Simulation summary

formula, symmetry, system, expt., functional, result
BeSiP2, Pna2_1, -, -, r2SCAN+rVV10, density ρ 2.47 g/cm^3; energy relative to competing phases 13 meV atom⁻¹; energy of cohesion 4.40 eV per atom
TiPb4O6, Cc, -, -, DFT-r2SCAN, density ρ 7.72 g/cm^3; energy relative to competing phases 101 meV atom⁻¹; energy of cohesion 4.74 eV per atom
B2SbAs, I-42d, -, -, HSE06+D3, volume per atom 15 Å^3/atom
Sn3Al2Ga8Mg3P16, P-42c, -, -, DFT-r2SCAN, formation enthalpy -0.5 eV per atom
ZrO2, P2_1/m, -, "ZrO2 (phase not stated): shear modulus 95 GPa (ceramic, 298 K, dense, CaO-stabilised), Young's modulus 210 GPa (approximate)", DFT-r2SCAN, rigidity modulus 77 GPa; modulus of elasticity 200 GPa
CsB4C2N3, C2/c, -, -, DFT-HSE06, theoretical bandgap 2.4 eV
RuSn8Zr23O64, P-42m, -, -, DFT-r2SCAN, density ρ 6.46 g/cm^3; energy relative to competing phases 67 meV atom⁻¹; energy of cohesion 6.70 eV per atom
CaLi4O3, R-3m, -, -, DD-r2SCANH, theoretical bandgap 8.2 eV
PdRe3Ta4, P4/mmm, (113) surface, -, DFT-r2SCAN, surface energy γ 3.0 J/m2
alpha-PbO2-type GeO2, -, -, -, G₀W₀@r2SCAN (with r2SCAN's spin-orbit coupling added), "theoretical direct bandgap Eg,dir (G0W0 with SOC) 4.51 eV; theoretical G0W0+SOC direct–fundamental gap difference 0.00 eV"
W2Mn2SiB4, Immm, (010) surface, -, DFT-r2SCAN, work function φ 4.5 eV
Sn2Au2K, I4/mmm, -, -, r2SCAN+rVV10, formation enthalpy -0.3 eV per atom
PbBiScO6, P42nm, -, -, an optimally tuned hybrid (PBE-based), tuned short-range exact-exchange mixing parameter 20.3 %; ⟨r²⟩ − ⟨r⟩² of the Wannier function used for tuning 0.97 Å²
Co6FeMn5, Cmmm, (010) surface, -, DFT-r2SCAN, surface energy γ 2.4 J/m2
Re5Ge3, I4/mcm, -, -, DFT-r2SCAN, volume per atom 15 Å^3/atom
BeAu2Pt3Mg3, P-62m, (21-30) surface, -, DFT-r2SCAN, surface energy γ 1.4 J/m2
MgZnSi2N4, Pc, (010) surface, -, DFT-r2SCAN, ionization potential (IP) 5.0 eV
Ag3LaSe3, R-3, -, -, r2SCAN+rVV10, volume per atom 25 Å^3/atom
Ga2ZnSiN4, Pmn2_1, -, -, DFT-r2SCAN, net magnetization 0.0 Bohr magnetons per atom
CeCa2LiSeS3, Pnma, -, -, DFT-r2SCAN, volume per atom 24 Å^3/atom
NbLaO4, Pnma, -, -, r2SCAN+rVV10, net magnetization 0.0 Bohr magnetons per atom
SnMg7Ag16Ge8Se32, P-4, -, -, HSEsol, formation enthalpy -0.5 eV per atom
CaV2O6, Pbcn, -, -, DFT-HSE06, theoretical bandgap 3.8 eV
cubic antiperovskite Mg3SbN, -, neutral N vacancy, -, DFT-r2SCAN, vacancy-induced Δμ_tot 0.00 Bohr magnetons